Calculated properties

Formula	Symmetry	Functional	Result
orthorhombic Cs2MnGaS4	Fddd, No. 70	r²SCAN+rVV10	ΔE to next VB (same spin) 0.00 eV
monoclinic K3Ac2PuS6	C2/m, No. 12	r²SCAN+rVV10	ΔE to next VB (same spin) 0.00 eV; E_VBM − E_VBM(opposite spin) 1.51 eV
Cs2U3(HPO3)4(PO4)2	C2/m	r²SCAN+U	ΔE to next VB (same spin) 0.00 eV; E_VBM − E_VBM(opposite spin) 1.78 eV
cubic Fr2KEuF6	Fm-3m, No. 225	r²SCAN	ΔE to next VB (same spin) 0.00 eV; E_VBM − E_VBM(opposite spin) 2.06 eV